Calculated properties

[GGA-PBE] Ni2Zn3Si [Fd-3m], at 6 GPa: lattice constant a = 10.59 Å, density = 7.645 g/cm³, mean distance to the nearest neighbour = 2.386 Å, shortest distance from Zn to its first shell of neighbours = 2.461 Å, longest distance from Zn to its first shell of neighbours = 2.814 Å, change in volume = -4.024 % [measured: Ni2Zn3Si (eta (unfilled Ti2Ni type), Fd-3m) at ambient pressure: a = 10.718 Å]
[GGA-PBE] WVGe2 [Pmm2]: volume = 15.3 Å³/atom
[PBE0] wurtzite BeS [P6_3mc]: calculated smallest direct gap = 6.932 eV
[GGA-PBE] PdRuGeSi [Pmn2_1]: density = 8.582 g/cm³, mean distance to the nearest neighbour = 2.459 Å, lattice constant a = 3.180 Å, lattice constant b = 5.728 Å, lattice constant c = 6.548 Å, mean distance from the Ru site to its 10 nearest neighbours = 2.711 Å
[GGA-PBE] KBiHf2O6 [Amm2], under biaxial strain of +1.6% in the (001) plane (remark: doubtful): energy relative to the unstrained cell = 6.222 meV/atom
[r²SCAN] ordered ZnS0.5Te0.5 [P3m1]: volume = 23.7 Å³/atom
[PET-OMAD-S (machine-learned potential)] TaCu [Pm-3m]: volume = 14.6 Å³/atom
[PET-MAD-S 1.6 (machine-learned potential)] Zr2Ge2PF [P4mm]: lowest optical phonon at the zone centre (negative if imaginary) = -90.16 cm⁻¹
[rev-vdW-DF2] PbSnSe3, sheet, +2.4% uniaxial strain in its plane, at right angles to a shortest lattice vector: mean distance to the nearest neighbour = 2.793 Å, height between the outermost atoms = 7.158 Å, shortest distance from Se to its first shell of neighbours = 2.771 Å, longest distance from Se to its first shell of neighbours = 2.851 Å, transverse strain in the plane = -0.578 %
[LAK] PtS2, freestanding sheet: electron affinity = 4.60 eV
[r²SCAN+rVV10] Janus SnSSe [P3m1]: lowest optical phonon at the zone centre (negative if imaginary) = 144.7 cm⁻¹
[PET-MAD-S 1.6 (machine-learned potential)] Ga2AlSb3 [P3m1]: formation energy = -0.24 eV/atom
[DFT-LDA] GaAl2P3 [C222], -3% biaxial strain in (010), no Poisson relaxation: calculated smallest direct gap = 1.270 eV
[r²SCAN] SnPbGe2 [R3m]: formation energy = 0.14 eV/atom
[MACE-MPA-0 (machine-learned potential)] Ag3Cl2Br [P-6m2]: volume = 23.3 Å³/atom
[r²SCAN+rVV10] 2H-WTe2: shear modulus (Hill average) = 32.30 GPa, Young's modulus (Hill average) = 76.34 GPa, elastic constant C11 = 138.0 GPa, elastic constant C12 = 27.45 GPa, elastic constant C13 = 11.04 GPa [measured: WTe2 (Pmn21): Young's modulus 149.1 GPa (monolayer)]
[r²SCAN] CaCdPb [P-62m]: density of states within about 0.2 eV of the Fermi level = 0.156 states/eV per atom
[r²SCAN+rVV10] Ga2B3N4Sb [R3m] (remark: doubtful): density of states within about 0.2 eV of the Fermi level = 0.073 states/eV per atom
[GGA-PBEsol] WNi [P4/mmm], -1.6% biaxial strain in the (001) plane (remark: without LO-TO splitting): highest zone-center phonon = 240 cm-1
[PET-OMat-S (machine-learned potential)] PbZnSSe [P3m1] (remark: without LO-TO splitting): highest zone-center phonon = 277 cm-1
[r²SCAN] Si2GeSn [P-4m2], -0.5% biaxial strain in the (110) plane: lattice constant a = 4.079 Å, lattice constant c = 5.771 Å, density = 4.280 g/cm³, mean distance to the nearest neighbour = 2.469 Å, shortest distance from Sn to its first shell of neighbours = 2.562 Å, longest distance from Sn to its first shell of neighbours = 2.562 Å
[PET-MAD-S 1.6 (machine-learned potential)] Ti2SiGeO8 [Immm], +0.5% biaxial strain in the (001) plane: energy relative to the unstrained cell = 1.081 meV/atom, mean in-plane stress, positive in tension = 3.576 GPa
[MACE-MPA-0 (machine-learned potential)] Na4ReN2S [P4/mmm]: volume = 17.8 Å³/atom
[GGA-PBE] Zr4Ni3P8 [P-4m2]: volume = 15.2 Å³/atom
[r²SCAN] Cd4ZnSe5 [I-4m2], +1.6% uniaxial strain along [001]: volume = 27.7 Å³/atom
[RPBE] InAlO3 [R3c], at the lattice parameters of GaAlO3: calculated smallest direct gap = 3.131 eV
[HSEsol] Ba2ZrTiO6 [P4mm], -3% biaxial strain in the (110) plane, other dimensions held: calculated smallest direct gap = 4.094 eV
[SCAN] HfSiO4 [F-43m]: electron effective mass = 0.64 m_e
[GGA-PBE] CuCl [I4_1/amd], [100] axis strained uniaxially by +2.4%: calculated smallest direct gap = 1.966 eV [measured: unstrained CuCl (zincblende, F-43m): band gap 3.4 eV]
[r²SCAN+rVV10] AuO2 [Cmcm], under biaxial strain of -1.5% in the (001) plane: calculated band gap = 0.00 eV
[r²SCAN] NbMo3N4 [P2/m], at the lattice parameters of HfMo3N4: calculated band gap = 0.00 eV
[r²SCAN+SOC] LiBiTi2O6 [R3], under biaxial strain of +1% in the (0001) plane: volume = 11.7 Å³/atom